First-principles data

bare monoclinic ZrO2(-111), C atom (bonded to H, 2 C and Zr; one of 5 alike) of intact adsorbed ZrCp(NMe2)3, coverage 0.75 per nm² by r2SCAN on r2SCAN+rVV10 geometries -> net Bader charge of the carbon atom in the ground state -0.21 e, q_Bader(C) with the core hole (hole charge included) -1.30 e, number of electrons gained by the adsorbate on core-hole formation from Bader analysis, which overestimates the charge transfer 0.20, highest minus lowest initial-state C 1s core-level shift (CLS) among like atoms 0.05 eV
bare NiSi(010), in the setting Pnma, whose b is the shortest axis, C atom (bonded to O and Ni, and to Si of the surface) of intact adsorbed Ni(CO)4, coverage 0.89 per nm² by r2SCAN on r2SCAN+rVV10 geometries (remark: the thin slab distorts; the surface is metastable, as it has a lower form; partly dissociated, with a bond stretched by over 18%; at best metastable, as a reacted form is lower) -> net Bader charge of the carbon atom in the ground state 0.49 e, q_Bader(C) with the core hole (hole charge included) -0.16 e, number of electrons gained by the adsorbate on core-hole formation from Bader analysis, which overestimates the charge transfer 1.06
tantalum in P4_2/mnm, C hopping between interstitial positions, at the highest saddle for diffusion in three dimensions, C next to 5 Ta by DFT (r2SCAN) -> Bader charge on C -1.77 e, C Bader volume 11.4 Å3
bare TiN (100) substrate, C atom (in C9H21O3Ti; bonded to 3 H and C; one of 6 alike) of the adsorbed product of the step Ti(OiPr)4 → Ti(OiPr)3* + OiPr*, coverage 0.86 per nm² by r2SCAN on r2SCAN+rVV10 geometries (remark: not fully relaxed in its magnetic state; the product may have lower forms) -> net Bader charge of the carbon atom in the ground state 0.01 e, highest minus lowest initial-state C 1s core-level shift (CLS) among like atoms 0.53 eV
bare (1-102) surface of α-Al2O3, C atom (bonded to 2 C and N) of intact adsorbed aniline, coverage 0.82 per nm² by r2SCAN on r2SCAN+rVV10 geometries -> net Bader charge of the carbon atom in the ground state 0.36 e, q_Bader(C) with the core hole (hole charge included) -0.86 e, number of electrons gained by the adsorbate on core-hole formation from Bader analysis, which overestimates the charge transfer 0.13
(10-10) surface of GaN with one NH2 group bound to each outermost gallium atom and one hydrogen atom to each outermost nitrogen atom, C atom (in C6H18HfN3; bonded to 3 H and N; one of 6 alike) of the adsorbed product of the step N-H* + Hf(NMe2)4 → N-Hf(NMe2)3* + HNMe2, coverage 1.01 per nm² by r2SCAN on r2SCAN+rVV10 geometries (remark: the product may have lower forms) -> net Bader charge of the carbon atom in the ground state 0.41 e, q_Bader(C) with the core hole (hole charge included) -0.76 e, number of electrons gained by the adsorbate on core-hole formation from Bader analysis, which overestimates the charge transfer 0.12, highest minus lowest initial-state C 1s core-level shift (CLS) among like atoms 0.59 eV
4H-silicon carbide, Sc-O pair (Sc_Si–O_i), 4H polytype, charge -1, on the Si site with 4 C at 1.88 to 1.89 Å and the C site with 4 Si at 1.89 Å by DFT (r2SCAN) -> 2-atom average of the C net atomic charge (Bader) at 3.1 Å from the defect center -2.75 e, 2-atom average of the Si net atomic charge (Bader) at 3.6 Å from the defect center 2.75 e, C Bader charge (one atom, 3.8 Å from the defect center) -2.71 e, C Bader charge (one atom, 3.9 Å from the defect center) -2.74 e, Si Bader charge (one atom, 4.0 Å from the defect center) 2.73 e
fluorinated monoclinic HfO2(-111), with 18.3 F per nm², C atom (bonded to 3 H and N; C-N 1.49 Å) of intact adsorbed Ta(NMe2)5, coverage 0.76 per nm² by r2SCAN on r2SCAN+rVV10 geometries (remark: the surface is metastable, as it has a lower form; a bond of the surface opens) -> net Bader charge of the carbon atom in the ground state 0.32 e, q_Bader(C) with the core hole (hole charge included) -0.79 e, number of electrons gained by the adsorbate on core-hole formation from Bader analysis, which overestimates the charge transfer 0.09